orthorhombic nickel gallate (NiGa2O4) (space group Imma, no. 74); r2SCAN+U; density: 6.16 g/cm^3; E_hull (compound itself excluded from the hull): 6 meV/atom
rhombohedral Br1 Rh1 Se1 (space group R3m, no. 160); vdW-DF-cx; density: 6.58 g/cm^3; E_hull (compound itself excluded from the hull): 0 meV/atom
orthorhombic Ca6 Li2 O11 Sc4 (space group Pmmm, no. 47); r2SCAN; density: 3.46 g/cm^3; E_hull (compound itself excluded from the hull): 118 meV/atom; atomization energy per atom: 5.71 eV atom⁻¹; DOS at EF: 0.15 per eV per atom
tetragonal Ge3 In1 Li1 (space group I-4, no. 82); r2SCAN+rVV10; density: 5.21 g/cm^3; E_hull (compound itself excluded from the hull): 78 meV/atom; atomization energy per atom: 3.40 eV atom⁻¹; DOS at EF: 0.00 per eV per atom
tetragonal Pt2 S4 Th1 (space group I4_1/a, no. 88); r2SCAN; density: 8.77 g/cm^3; E_hull (compound itself excluded from the hull): 70 meV/atom; atomization energy per atom: 5.39 eV atom⁻¹
cubic Ir1 Li3 (space group Fm-3m, no. 225); optB86b-vdW; density: 6.77 g/cm^3; DOS at EF: 0.182 per eV per atom
Ba3SnO (space group Imma); r2SCAN; density: 5.55 g/cm^3; E_hull (compound itself excluded from the hull): -59 meV/atom; atomization energy per atom: 4.07 eV atom⁻¹; DOS at EF: 0.02 per eV per atom
CaAu2O4 (space group I41/a); r2SCAN; density: 9.09 g/cm^3; atomization energy per atom: 4.14 eV atom⁻¹
orthorhombic gadolinium titanium tantalate (GdTiTaO6) (space group Pna2_1, no. 33); r2SCAN+U; density: 7.46 g/cm^3; E_hull (compound itself excluded from the hull): -12 meV/atom
orthorhombic Al1 Mn1 O5 Tl1 (space group Pbam, no. 55); r2SCAN+U; density: 7.17 g/cm^3; E_hull (compound itself excluded from the hull): 31 meV/atom
triclinic Ag1 Ba8 P5 (space group P1, no. 1); r2SCAN+rVV10; density: 4.82 g/cm^3; E_hull (compound itself excluded from the hull): -3 meV/atom; atomization energy per atom: 3.92 eV atom⁻¹
hexagonal Cs1 Nb6 S8 (space group P-6, no. 174); PBEsol; density: 5.80 g/cm^3; DOS at EF: 0.19 per eV per atom
rhombohedral In1 N1 Ti2 (space group R-3m, no. 166); r2SCAN; density: 6.50 g/cm^3; E_hull (compound itself excluded from the hull): 37 meV/atom; atomization energy per atom: 5.31 eV atom⁻¹; DOS at EF: 0.60 per eV per atom [experimental value: In1 N1 Ti2 (hexagonal, P63/mmc): density = 6.54 g/cm³ (X-ray density)]
PtSiP (space group P21/c); r2SCAN; density: 8.70 g/cm^3; E_hull (compound itself excluded from the hull): 34 meV/atom; atomization energy per atom: 5.18 eV atom⁻¹
LiBaAgSiTe4 (space group I-4); r2SCAN; density: 5.11 g/cm^3; E_hull (compound itself excluded from the hull): 4 meV/atom; atomization energy per atom: 3.38 eV atom⁻¹
tetragonal Cu1 Hf1 Ta2 (space group P4/nmm, no. 129); r2SCAN; density: 14.42 g/cm^3; atomization energy per atom: 6.58 eV atom⁻¹; DOS at EF: 0.966 per eV per atom